First-principles data

compound, case, functional, remark, oxygen-17 quadrupolar coupling C_Q [MHz]
amorphous InGaZnO4 of low density (4.75 g/cm³), "O atom (bonded to 1 Ga and 3 Zn at 1.84 to 2.16 Å), defect-free, quenched sample 1", HSE06 on r2SCAN geometries, such values missed their lab check; a learned potential made the glass, 3.35